Simulation summary

wurtzite Al0.75Sc0.25N with Ga on 8.33% of the cation sites, (0001) film at -2% biaxial strain, one quasi-random Al32Sc12Ga4N48 cell, single domain / LDA (remark: not checked against measurements) / elastic modulus C11 344 GPa / elastic modulus C12 171 GPa / elastic modulus C13 139 GPa / elastic modulus C33 296 GPa / elastic modulus C44 86 GPa
Si0.5Ge0.5(100)-(2×1), with one H on each dimer atom versus amorphous SiO2 with 4.1 OH per nm², initial uptake of SiHCl3 with no inhibitor, p_precursor = 10 Pa / transition-state theory on r2SCAN+rVV10 (no better than guessing on published processes) (remark: this method missed its lab check on sticking probabilities; first steps on ideal surfaces, not a film's selectivity; one patch of a glass that a learned potential made; the limits are for a further step that takes 1 s or no time; the slab has a lower form; this approach missed its lab check on selectivity; uptake on H-terminated SiGe may be too high) / lower bound on log₁₀ of the uptake rate on H-passivated SiGe relative to that on SiO2 (T = 400 °C) -7.6 / lower bound on log₁₀ of the uptake rate on H-passivated SiGe relative to that on SiO2 (T = 500 °C) -6.3 / lower bound on log₁₀ of the uptake rate on H-passivated SiGe relative to that on SiO2 (T = 600 °C) -5.3 / high end of the range of log10 uptake rate ratios for H-capped SiGe over SiO2 at 400 °C -5.4 / high end of the range of log10 uptake rate ratios for H-capped SiGe over SiO2 at 500 °C -4.4 / high end of the range of log10 uptake rate ratios for H-capped SiGe over SiO2 at 600 °C -3.7
α-cristobalite SiO2(101) surface with 4.9 NH2/nm², band of the wag of NH2 bonded to Hf and Si (the lower in wavenumber of 2 such; one mode per cell) at the reacting site after the step N-H* + HfCl4 → N-HfCl3* + HCl, 1.6 nm² per periodic cell / GGA-PBEsol (remark: such values missed their lab check in r2SCAN+rVV10; one of several forms of this termination; the product may have lower forms) / harmonic frequency ω 868 cm-1
one K atom on a free-standing 1H-TaS2 monolayer with a top-bottom S vacancy pair at the closest possible separation, adsorption site, 46-atom periodic sheet / rev-vdW-DF2 / work function on the side with the atom 4.80 eV
gaseous ZrF4(CO), name: carbonyltetrafluorozirconium / ωB97X-D3(BJ) / stockholder (Hirshfeld) charge on Zr 0.93 e / per-atom F Hirshfeld charge -0.27 e / Hirshfeld charge of the carbonyl ligand 0.16 e
loss of one H atom from adsorbed PH3 to the surface, forming PH2* and H*, on Al-terminated RuAl(100) / optB88-vdW//rev-vdW-DF2 (remark: not checked against measurements) / energy of reaction with all species adsorbed separately -0.67 eV
monoclinic HfO2 [P21/c], interstitial Ti, net spin 0 μB at charge 0 and 1 μB at charge -1 / HISS (remark: the spin is unsure; a lower electronic state was found; such values missed their lab check) / reorganization energy in charge state 0, from the optimized geometry of charge state -1 0.91 eV / Huang–Rhys factor S for relaxation in charge state 0 from the geometry of charge state -1 44 / effective vibrational energy ħΩ of the charge 0 state along the 0/-1 configuration coordinate 16 meV / effective vibrational energy ħΩ of the charge -1 state along the 0/-1 configuration coordinate 23 meV
amorphous multicomponent oxide with In, Ga and Zn cations in a mole ratio of 2:2:1, Ga atom (bonded to 4 O; 2.28 Å from the defect) at interstitial H (charge -1; as a hydroxyl; nearest metals Ga at 2.3 Å, Ga at 2.8 Å, In at 2.9 Å, Zn at 2.9 Å and In at 3.3 Å) / r²SCAN (remark: such values missed their lab check; a learned potential made the glass; metals trap two of the electrons, and in HSE06 such forms are almost never as stable as charge +1; includes a lasting rearrangement of the glass) / C_Q (e²qQ/h) of ⁷¹Ga -15.3 MHz / ηQ 0.56
polar orthorhombic (Pca21) ZrO2 with Se on 6.25% of the anion sites, relaxed lattice, Zr32O60Se4 simulation cell / GGA-PBEsol (remark: not checked against measurements) / ⟨ε∞⟩ 6.21
TaC [No. 225], random distribution of B on the C sublattice, 2.9 defects per 100 lattice sites, i.e. 6% of the C sublattice / r2SCAN on PBEsol geometries / approximate percentage of the projected density of states at EF on Ta atoms 85 % / approximate percentage of the projected density of states at EF on C atoms 14 % / approximate percentage of the projected density of states at EF on B atoms 1 %
inward fluorine diffusion at TiSi2(111) (C54 phase, Si-terminated), axes a < b < c, the most weakly bound atom of an adsorbed layer of 4.4 F atoms/nm² (3 per cell), with the others left on the surface, from its most stable site up to 2.15 Å deep to that 2.15 to 4.3 Å deep / r2SCAN+rVV10 + harmonic transition-state theory on rescaled rev-vdW-DF2 geometries and vibrations (remark: not checked against measurements; the clean surface is partly reconstructed; a lower route may have been missed) / log₁₀(k/s⁻¹) at 200 °C 8.6 / log₁₀(k/s⁻¹) at 300 °C 9.3 / log₁₀(k/s⁻¹) at 400 °C 9.9
YAl3N4 [No. 8], Co on the Al site, atomically ordered alloy, substitution at the 2a Wyckoff site, 4 neighbouring N atoms, average site–N distance 1.96 Å / r²SCAN / on-site magnetic moment of Co in the +1 charge state, integrated over the PAW sphere 2.85 μB / on-site magnetic moment of Co in the 0 charge state, integrated over the PAW sphere 2.74 μB / on-site magnetic moment of Co in the -1 charge state, integrated over the PAW sphere 2.48 μB / on-site magnetic moment of Co in the -2 charge state, integrated over the PAW sphere 1.98 μB
Sc2O3 glass, reaction Sc-O + H2O → Sc-OH + H-O of one molecule with one Sc-O bond, at one 2.04 Å bond picked as typical, with the attacked Sc bonded to 5 O, and the leaving O to 4 Sc at angles of 88°, 89° and 134° to the bond, before the molecule comes / r2SCAN+rVV10 (remark: a learned potential made the glass) / QTAIM charge of the attacked Sc center 2.00 e / Bader charge on the leaving O atom -1.42 e
oxygen vacancy (V_O) close to the interface between amorphous Al2O3 and amorphous In3GaZn2O8, 3-coordinated site (all Al) in amorphous Al2O3, 3.2 Å away from interface 2 / HSE (remark: one site in one model; one charge is only metastable; a nearby site is lower; a lower state of another sort isn't counted; not converged with the cell's size; a lower structure may be missing; this method missed its lab check) / Et − Ev (+2/+1), a-In3GaZn2O8 4.12 eV / EC − Et (+2/+1, a-In3GaZn2O8) -1.86 eV / Et − Ev (+2/+1), a-Al2O3 4.47 eV / EC − Et (+2/+1, a-Al2O3) 0.96 eV / Et − Ev (+2/0), a-In3GaZn2O8 3.45 eV / EC − Et (+2/0, a-In3GaZn2O8) -1.18 eV
wurtzite GaN doped with 8.33% Y on the cation sites, (0001) thin film, in-plane biaxial strain -1%, one Ga44Y4N48 quasirandom supercell, homogeneous ferroelectric switching along the path through the planar h-BN-like configuration / r²SCAN / switched charge density along c divided by two (Ps) 130.9 μC cm⁻²
cubic Y2O3 [Ia-3], Pd on Y's site, on the 8a site with 6 O neighbours at a mean 2.28 Å / DD-RSH-CAM (remark: less sure for a partly filled d or f shell; the host's gap may be too wide) / double acceptor level (−/2−) above Ev 4.81 eV / double acceptor level (−/2−) below Ec 2.27 eV / triple acceptor level (2−/3−) above Ev 5.63 eV / triple acceptor level (2−/3−) below Ec 1.45 eV